Simulation summary

Formula  Space group  System  Method  Remark  Result
ZrPtSe2Te2  P3m1  I substituting for Se (next to 3 Zr), 1 in 8  r2SCAN+D3(BJ)  -  substitution energy 0.49 eV
Sr2PtI (strontium platinum iodide)  -  (010) slab, about 9 Å thick (on the ordered crystal's own axes)  SOGGA  -  workfunction 2.43 eV
Nb-Co compound Nb3Co  Pm-3n  V_Co×, 32-atom cell, Nb-rich  r²SCAN  -  defect formation energy 3.35 eV
Ag-Zn-Sn compound Ag6Zn6Sn  C2/m  V_Ag× (site 3 of 3), 26-atom cell  r²SCAN  -  DOS near EF (about ±0.4 eV) 0.264 states/eV per atom
K2Mg2Si2O7  P-31m  V_Mg×, 39-atom cell  r²SCAN  -  mean outward relaxation of the nearest neighbours around the defect 0.116 Å; maximum displacement of a host atom from its unrelaxed position 0.263 Å
ordered HgS0.4Te0.6  I-4m2  (100) slab, 8.9 Å film  HSEsol  doubtful: the cells may differ in a second way, such as a distortion that only some of them made, so their differences needn't come from the stated change  electron affinity 4.48 eV
Cu3AsSe4  I-42m  Cl substituting for Se, 1 in 16  r²SCAN  -  substitution energy -0.79 eV
Sr-Ca-Pt-Au compound SrCaPtAu  F-43m  -  PET-OMAD-S (machine-learned potential)  -  bulk modulus 58 GPa
MgZn2WN4 (magnesium zinc tungsten nitride)  I-42m  (100) slab, 7.0 Å film  HISS  -  VBM depth below vacuum 6.89 eV
MgZn5S5Se  R3m  Se_i×, 48-atom cell  HSE  -  calculated largest spacing between adjacent energy levels near the Fermi level 2.419 eV; calculated E_LUMO − E_HOMO 2.419 eV
niobium gallium carbide MAX phase  P6_3/mmc  (11-20) slab, 7.8 Å film  optPBE-vdW  -  DOS near EF (about ±0.2 eV) 0.663 states/eV per atom
Rb2SiH5F  I4mm  (100) slab, 8.6 Å film  r²SCAN  -  VBM depth below vacuum 4.55 eV
HfNb3CN2  C2  V substituting for Nb (site 3 of 3), 1 in 15  GGA-PBEsol  -  substitution energy 0.43 eV
NbPd5Si  Cmmm  -  HSE12  -  DOS near EF (about ±0.4 eV) 0.469 states/eV per atom
Sc2Bi2Sb2Te9  -  Sb_Te× (site 8 of 9) in a sheet, 30-atom cell  MS1  -  calculated largest spacing between adjacent energy levels near the Fermi level 0.905 eV; calculated E_LUMO − E_HOMO 0.000 eV
2H-ScCuO2  P6_3/mmc  Fe_Cu, 1 in 8  r2SCAN+rVV10  -  total magnetic moment per cell 3 μ_B; largest single-site spin moment (m_max) 2.796 μ_B
CaHfSiO5  C2/c  Bi_Si, 1 in 4  AM05  -  total magnetic moment per cell 0.999 μ_B; largest single-site spin moment (m_max) 0.221 μ_B
Cd2OSe  I-42d  (110) surface, 3.9 Å film  LDA  -  VBM depth below vacuum 6.01 eV
Co-Pd-Ni compound Co3PdNi  Cmcm  -  LDA  -  net magnetic moment μ 1.18 μ_B/atom
Hf4C2AsTe  P-6m2  -  GGA-PBEsol  -  ΔHf -0.98 eV per atom
monoclinic scandium oxide fluoride  -  (010) slab, 10.2 Å film  GGA-PBEsol  -  VBM depth below vacuum 3.81 eV
Ba4CrCuF12 (barium chromium copper fluoride)  C2/m  -  r²SCAN  doubtful: the cell and its end members may not have kept one structure  enthalpy of mixing ΔH_mix from the Cmce end members Ba2CuF6 and Ba2CrF6 -60.38 meV/atom
TaRuCu2  I4/mmm  (100) surface, 5.4 Å film  HSE  -  workfunction 4.51 eV
BaAsP2  P-1  -  rVV10  doubtful: it includes the strain energy of another functional's geometry  enthalpy of mixing ΔH_mix from the C2/m end members BaP3 and BaAs3 16.33 meV/atom
K2PbSSe  P21/m  (010) surface, 8.6 Å film  r²SCAN  -  E_surf 0.18 J/m²
Hf-Sn compound Hf2Sn  I4/mmm  -  r²SCAN  -  volume per atom 21.6 Å3/atom
Fe-Ga compound Fe8Ga  I4/mmm  (110) slab, 6.0 Å film  GGA-PBEsol  -  workfunction 5.11 eV
TaNbMoP3 (tantalum niobium molybdenum phosphide)  Amm2  V_P× (next to 2 Nb and 4 Ta), 30-atom cell, from the pure elements  r²SCAN  -  defect formation energy 4.33 eV
Mg6Pt5Au  P2/m  Ca substituting for Mg (next to 2 Au, 4 Mg and 6 Pt), 1 in 12  HSE  -  DOS near EF (about ±0.4 eV) 0.209 states/eV per atom
Ti5Se4 (titanium selenide)  I4/m  Li_Ti (12-fold site), 6.67% Li  GAM  -  DOS near EF (about ±0.4 eV) 0.721 states/eV per atom
Fe-Co compound Fe7Co  Fmmm  (110) slab, 7.9 Å film  GGA-PBEsol  doubtful  workfunction 5.32 eV
SrHSBr  P6_3mc  (11-20) slab, 7.0 Å film  HSE12s  -  calculated minimum direct band gap 4.289 eV